DFT results

At the r²SCAN level, tetragonal Mo$_{3}$Ta$_{2}$ in P4/mmm shows a permittivity at 633 nm (ε1) of -2.9 and a permittivity at 633 nm (ε2) of 20. According to r²SCAN, tetragonal Ag$_{3}$Cu$_{7}$ in P4/mmm has a permittivity at 633 nm (ε1) of -14 and a permittivity at 633 nm (ε2) of 6.1. At the r²SCAN level, Sr2Cu4BiAs3 in P-4m2 shows a permittivity at 633 nm (ε1) of 7.1 and a permittivity at 633 nm (ε2) of 4.5. At the r²SCAN level, tetragonal BaGaRuZn$_{2}$ in P4/mmm shows a permittivity at 633 nm (ε1) of 7.9 and a permittivity at 633 nm (ε2) of 8.4.